First-principles data

Within rev-vdW-DF2 on r2SCAN+rVV10 geometries, one HF molecule in amorphous Si44O66 (SiOₓ, x = 1.5) (at one cell's bottleneck, in a ring of 7 Si and 7 O atoms, centred 2.33 Å from the nearest atom of the undisturbed glass, closest contact H to O 1.53 Å) (remark: not checked against measurements; the glass is a bond-switching model) is found to have an energy barrier for permeation from the gas phase to the highest saddle point on the most favourable path through the glass of 0.21 eV and a diffusion barrier (highest point on the lowest-barrier path through the glass, relative to the lowest-energy site) of 0.70 eV.
One CO molecule in As2Se3 in non-crystalline form (in the limiting constriction of one cell, whose centre lies 2.24 Å from the nearest atom of the undistorted network, shortest contact 2.77 Å for C···As) was studied in r2SCAN+rVV10 (remark: not checked against measurements; a learned potential made the glass; one of the path's saddles is unconfirmed, so the barrier may be too low; a lower path may be missing), where its energy barrier for permeation from the gas phase to the highest saddle point on the most favourable path through the glass equals 0.88 eV, its diffusion barrier (highest point on the lowest-barrier path through the glass, relative to the lowest-energy site) equals 1.04 eV and its zero-point contribution to the permeation barrier equals 0.03 eV.
One N2 molecule in amorphous Zr2Al2O7 was studied in rev-vdW-DF2 on r2SCAN+rVV10 geometries (remark: not checked against measurements; a learned potential made the glass; for the intact gas, which may also react with the glass; in some cells the gas is partly an ion, which semilocal DFT favours, or one of the path's saddles is unconfirmed, so the barrier may be too low, or a lower path may be missing, or the barrier is only a lower bound for its path), where its median activation energy of permeability for 5 model cells (peak of the lowest-barrier path across the glass, gas-phase reference) equals 4.89 eV and its median Ea for diffusion (highest transition state on the easiest route through the glass vs. the most stable site, n = 5 cells) equals 3.62 eV.
Within r2SCAN+rVV10, one Xe atom in TiSi2O6 in non-crystalline form (remark: not checked against measurements; a learned potential made the glass) is found to have a median activation energy of permeability for 5 model cells (peak of the lowest-barrier path across the glass, gas-phase reference) of 2.71 eV and a ZPE-corrected permeation barrier (highest point on the lowest-barrier path through the glass, relative to the free gas, median of 5 cells) of 2.73 eV.
One triplet O2 molecule in GeSe2 in non-crystalline form was studied in rev-vdW-DF2 on r2SCAN+rVV10 geometries (remark: not checked against measurements; a learned potential made the glass; the search can miss sites where the gas takes an electron or reacts; in some cells the top is approximate, as no saddle converged), where its median activation energy of permeability for 5 model cells (peak of the lowest-barrier path across the glass, gas-phase reference) equals 0.43 eV and its median Ea for diffusion (highest transition state on the easiest route through the glass vs. the most stable site, n = 5 cells) equals 0.69 eV.
Within rev-vdW-DF2 on r2SCAN+rVV10 geometries, one H2O molecule in LaAlO3 in non-crystalline form (in the limiting constriction of one cell, whose centre lies 1.14 Å from the nearest atom of the undistorted network, shortest contact 1.40 Å for H···O) (remark: not checked against measurements; a learned potential made the glass; bonds of the glass change; for the intact gas, which may also react with the glass; the gas reacts beyond the saddle; one of the path's saddles is unconfirmed, so the barrier may be too low; a lower path may be missing) is found to have an energy barrier for permeation from the gas phase to the highest saddle point on the most favourable path through the glass of 1.64 eV and a diffusion barrier (highest point on the lowest-barrier path through the glass, relative to the lowest-energy site) of 2.60 eV.
One H2 molecule in Sc2O3 in non-crystalline form (at one cell's bottleneck, in a ring of 4 Sc and 4 O atoms, centred 1.6 Å from the nearest atom of the undisturbed glass, closest contact H to O 1.69 Å) was studied in PBE0-D3(BJ) on r2SCAN+rVV10 geometries (remark: not checked against measurements; a learned potential made the glass; for the intact gas, which may also react with the glass; the top is approximate, as no saddle converged), where its energy barrier for permeation from the gas phase to the highest saddle point on the most favourable path through the glass equals 1.37 eV and its diffusion barrier (highest point on the lowest-barrier path through the glass, relative to the lowest-energy site) equals 1.05 eV.
One triplet O2 molecule in SnO2 in non-crystalline form was studied in rev-vdW-DF2 on r2SCAN+rVV10 geometries (remark: not checked against measurements; a learned potential made the glass; the search can miss sites where the gas takes an electron or reacts; in some cells the gas is partly an ion, which semilocal DFT favours, or some of the gas's spin passes to the glass, or a lower path may be missing, or what the saddle joins is unconfirmed, or the barrier is only a lower bound for its path, or the top is approximate, as no saddle converged, or one of the path's saddles is unconfirmed, so the barrier may be too low), where its median activation energy of permeability for 5 model cells (peak of the lowest-barrier path across the glass, gas-phase reference) equals 3.74 eV and its median Ea for diffusion (highest transition state on the easiest route through the glass vs. the most stable site, n = 5 cells) equals 2.31 eV.
One Ar atom in MgSiO3 in non-crystalline form (at one cell's bottleneck, in a ring of 3 Mg, 3 Si and 6 O atoms, centred 2.03 Å from the nearest atom of the undisturbed glass, closest contact Ar to O 2.60 Å) was studied in r2SCAN+rVV10 (remark: not checked against measurements; a learned potential made the glass; bonds of the glass change; one of the path's saddles is unconfirmed, so the barrier may be too low; a lower path may be missing), where its energy barrier for permeation from the gas phase to the highest saddle point on the most favourable path through the glass equals 3.89 eV, its diffusion barrier (highest point on the lowest-barrier path through the glass, relative to the lowest-energy site) equals 3.64 eV and its zero-point contribution to the permeation barrier equals 0.03 eV.
One He atom in GeSe in non-crystalline form (in the limiting constriction of one cell, whose centre lies 2.5 Å from the nearest atom of the undistorted network, shortest contact 2.78 Å for He···Se) was studied in PBE0-D3(BJ) on r2SCAN+rVV10 geometries (remark: not checked against measurements; a learned potential made the glass), where its energy barrier for permeation from the gas phase to the highest saddle point on the most favourable path through the glass equals 0.29 eV and its diffusion barrier (highest point on the lowest-barrier path through the glass, relative to the lowest-energy site) equals 0.33 eV.
Within PBE0-D3(BJ) on r2SCAN+rVV10 geometries, one triplet O2 molecule in Hf2Si2O5N2 in non-crystalline form (at one supercell's bottleneck, with a closest O–O contact of 2.32 Å and its centre 1.77 Å from the nearest atom of the empty host) (remark: not checked against measurements; a learned potential made the glass; bonds of the glass change; the search can miss sites where the gas takes an electron or reacts; for the intact gas, which may also react with the glass; what the saddle joins is unconfirmed; the top is approximate, as no saddle converged) is found to have an energy barrier for permeation from the gas phase to the highest saddle point on the most favourable path through the glass of 2.97 eV and a diffusion barrier (highest point on the lowest-barrier path through the glass, relative to the lowest-energy site) of 2.90 eV.
Within PBE0-D3(BJ) on r2SCAN+rVV10 geometries, one triplet O2 molecule in amorphous HfAl2O5 (remark: not checked against measurements; a learned potential made the glass; the search can miss sites where the gas takes an electron or reacts; for the intact gas, which may also react with the glass; in some cells the gas is partly an ion, which semilocal DFT favours, or the barrier is only a lower bound for its path, or a lower path may be missing, or some of the gas's spin passes to the glass, or one of the path's saddles is unconfirmed, so the barrier may be too low, or what the saddle joins is unconfirmed, or the top is approximate, as no saddle converged, or another electronic state may be lower) is found to have a median activation energy of permeability for 5 model cells (peak of the lowest-barrier path across the glass, gas-phase reference) of 4.00 eV and a median Ea for diffusion (highest transition state on the easiest route through the glass vs. the most stable site, n = 5 cells) of 3.19 eV.
One Ar atom in Y2Si2O7 in non-crystalline form (at one cell's bottleneck, in a ring of 2 Y, 3 Si and 5 O atoms, centred 1.68 Å from the nearest atom of the undisturbed glass, closest contact Ar to O 2.43 Å) was studied in r2SCAN on r2SCAN+rVV10 geometries (remark: not checked against measurements; a learned potential made the glass), where its energy barrier for permeation from the gas phase to the highest saddle point on the most favourable path through the glass equals 3.25 eV and its diffusion barrier (highest point on the lowest-barrier path through the glass, relative to the lowest-energy site) equals 2.54 eV.
Within r2SCAN+rVV10, one N2 molecule in GeS2 in non-crystalline form (remark: not checked against measurements; a learned potential made the glass; in some cells the top is approximate, as no saddle converged, or one of the path's saddles is unconfirmed, so the barrier may be too low, or the energy may include a settling of the glass) is found to have a median activation energy of permeability for 5 model cells (peak of the lowest-barrier path across the glass, gas-phase reference) of 0.49 eV, a ZPE-corrected permeation barrier (highest point on the lowest-barrier path through the glass, relative to the free gas, median of 5 cells) of 0.52 eV, a median Ea for diffusion (highest transition state on the easiest route through the glass vs. the most stable site, n = 5 cells) of 0.71 eV and a diffusion barrier including zero-point energy, from the lowest-energy site to the top of the easiest path through the glass (median over 5 cells) of 0.72 eV.
Within r2SCAN+rVV10, one triplet O2 molecule in amorphous GeO2 (remark: not checked against measurements; a learned potential made the glass; the search can miss sites where the gas takes an electron or reacts; in some cells the barrier is only a lower bound for its path) is found to have a median activation energy of permeability for 5 model cells (peak of the lowest-barrier path across the glass, gas-phase reference) of 0.40 eV, a ZPE-corrected permeation barrier (highest point on the lowest-barrier path through the glass, relative to the free gas, median of 5 cells) of 0.45 eV, a median Ea for diffusion (highest transition state on the easiest route through the glass vs. the most stable site, n = 5 cells) of 0.70 eV and a diffusion barrier including zero-point energy, from the lowest-energy site to the top of the easiest path through the glass (median over 5 cells) of 0.72 eV.
Within PBE0-D3(BJ) on r2SCAN+rVV10 geometries, one Ar atom in MgAl2O4 in non-crystalline form (at one cell's bottleneck, in a ring of 4 Al, 1 Mg and 5 O atoms, centred 1.36 Å from the nearest atom of the undisturbed glass, closest contact Ar to O 2.37 Å) (remark: not checked against measurements; a learned potential made the glass; bonds of the glass change; a lower path may be missing) is found to have an energy barrier for permeation from the gas phase to the highest saddle point on the most favourable path through the glass of 4.73 eV and a diffusion barrier (highest point on the lowest-barrier path through the glass, relative to the lowest-energy site) of 2.75 eV.